Relaxed structures from a DFT study of Re on Mg's site in MgO (Fm-3m)

They can include metastable forms, forms that only their symmetry keeps from distorting, and reference structures, such as a clean host or a free molecule. Many lattices were held, and may come from another functional. Learned potentials proposed many of the starting structures, and made any amorphous part.

A supercell with the defect (79 Mg, 80 O and 1 Re atoms, charge -1), relaxed in r2SCAN:
160
Lattice="4.2038 8.4076 -8.4076 8.4076 8.4076 4.2038 8.4076 -8.4076 4.2038" pbc="T T T"
Mg 4.204 6.332 -6.333
O 6.307 6.304 -6.304
Mg 6.278 8.408 -6.332
O 8.422 8.408 -6.294
O 8.392 2.112 -4.205
Mg 10.537 2.075 -4.204
O 2.102 4.204 -4.204
Mg 4.201 4.207 -4.205
O 6.304 4.206 -4.204
Mg 8.409 4.201 -4.206
O 10.499 4.218 -4.204
O 4.203 6.295 -4.189
Mg 6.299 6.309 -4.208
O 8.405 6.306 -4.204
Mg 10.503 6.307 -4.205
O 6.314 8.408 -4.189
Mg 8.401 8.408 -4.208
O 10.511 8.407 -4.201
O 8.405 10.509 -4.204
Mg 10.503 10.508 -4.205
O 10.498 12.596 -4.204
O 12.611 14.555 -4.202
Mg 6.306 0 -2.102
O 8.393 0 -2.094
Mg 10.537 0 -2.131
O 2.104 2.104 -2.103
Mg 4.2 2.098 -2.095
O 6.306 2.104 -2.102
Mg 8.412 2.098 -2.109
O 10.508 2.103 -2.102
Mg 12.612 2.076 -2.129
O 14.714 2.104 -2.1
O 4.204 4.202 -2.1
Mg 6.306 4.204 -2.102
O 8.408 4.202 -2.104
Mg 10.514 4.2 -2.107
O 12.611 4.218 -2.091
Mg 14.709 4.2 -2.106
O 6.306 6.304 -2.102
Mg 8.407 6.3 -2.105
O 10.51 6.307 -2.104
Mg 12.61 6.307 -2.096
O 14.711 6.307 -2.102
Mg 16.819 6.309 -2.097
Mg 6.306 8.408 -2.101
O 8.411 8.408 -2.108
Mg 10.512 8.407 -2.103
O 12.614 8.407 -2.103
Mg 14.712 8.407 -2.105
Mg 8.407 10.515 -2.105
O 10.509 10.507 -2.104
Mg 12.61 10.508 -2.096
O 14.711 10.507 -2.102
Mg 16.819 10.506 -2.097
Mg 10.514 12.615 -2.107
O 12.611 12.596 -2.091
Mg 14.709 12.614 -2.106
O 12.611 0 -1.946
Mg 6.309 -2.108 0
O 8.407 -2.101 -0.003
Mg 10.514 -2.098 -0.004
O 2.258 0.002 0.002
Mg 4.237 0 0.002
O 6.312 0 0.003
Mg 8.412 0 -0.007
O 10.498 0 0.014
Mg 12.61 0 0.033
Mg 2.076 2.076 0
O 4.219 2.113 0.001
Mg 6.309 2.108 0
O 8.408 2.101 -0.003
Mg 10.515 2.098 -0.004
O 12.61 2.112 0.015
Mg 14.707 2.098 -0.004
Mg 4.202 4.201 0.003
O 6.308 4.206 0
Mg 8.41 4.207 0.002
O 10.509 4.204 0
Mg 12.609 4.201 -0.002
O 14.711 4.202 0
Mg 16.817 4.207 -0.002
Mg 6.313 6.31 0.005
O 8.409 6.295 -0.015
Mg 10.504 6.309 0.004
O 12.611 6.306 0.003
Mg 14.709 6.3 0
O 16.8 6.295 -0.001
Mg 18.944 6.333 0
Mg 8.41 8.408 -0.033
O 10.521 8.408 -0.014
Mg 12.607 8.407 0.007
O 14.706 8.408 -0.003
Mg 16.781 8.408 -0.002
O 18.76 8.407 -0.001
Mg 10.505 10.506 0.004
O 12.611 10.509 0.003
Mg 14.709 10.515 0
O 8.408 8.409 1.946
O 4.204 -4.204 2.102
Mg 6.31 -4.207 2.106
O 8.408 -4.189 2.091
Mg 10.505 -4.207 2.106
Mg 4.2 -2.098 2.097
O 6.308 -2.1 2.102
Mg 8.408 -2.101 2.096
O 10.509 -2.1 2.104
Mg 12.612 -2.108 2.106
Mg 6.307 0 2.105
O 8.405 0 2.103
Mg 10.507 0 2.103
O 12.608 0 2.109
Mg 4.2 2.099 2.097
O 6.308 2.1 2.102
Mg 8.409 2.101 2.096
O 10.509 2.1 2.104
Mg 12.612 2.108 2.106
O 14.713 2.104 2.102
O 4.204 4.204 2.102
Mg 6.31 4.207 2.106
O 8.408 4.189 2.091
Mg 10.505 4.207 2.107
O 12.611 4.206 2.104
Mg 14.713 4.204 2.102
O 16.815 4.206 2.1
O 6.305 6.304 2.1
Mg 8.408 6.333 2.13
O 10.511 6.304 2.101
Mg 12.607 6.309 2.109
O 14.713 6.304 2.102
Mg 16.819 6.309 2.095
O 18.915 6.304 2.102
Mg 10.482 8.408 2.131
O 12.626 8.408 2.094
O 8.409 -6.15 4.203
Mg 8.408 -4.171 4.203
O 10.52 -4.189 4.204
O 8.408 -2.094 4.204
Mg 10.515 -2.101 4.205
O 12.614 -2.102 4.204
Mg 8.408 0 4.204
O 10.508 0 4.201
Mg 12.618 0 4.208
O 14.705 0 4.189
O 8.408 2.093 4.204
Mg 10.516 2.101 4.205
O 12.614 2.101 4.204
Mg 14.72 2.098 4.208
O 16.816 2.113 4.189
Mg 8.408 4.17 4.204
O 10.52 4.189 4.204
Mg 12.609 4.207 4.207
O 14.715 4.202 4.204
Mg 16.818 4.201 4.206
Mg 10.482 6.333 4.205
O 12.626 6.295 4.205
Re 8.408 8.406 4.203
O 12.597 0 6.294
Mg 14.742 0 6.333
O 14.712 2.103 6.304
Mg 16.816 2.075 6.333
